Y₃Sc₂ [C2/c] | r²SCAN | spontaneous magnetization 0.26 T | spin polarization ratio at the Fermi level -9 %